Ti<sub>6</sub>C<sub>3</sub>ON<sub>2</sub> (space group C2/m, no. 12) by r2SCAN -> elastic stiffness C46 -1.2 GPa
C<sub>6</sub>H<sub>11</sub>NO<sub>3</sub>S (space group C2, no. 5) by r2SCAN with spin–orbit coupling -> spin-orbit-induced spin splitting in the valence band 0.00 meV, SOC-induced conduction-band spin splitting 0.00 meV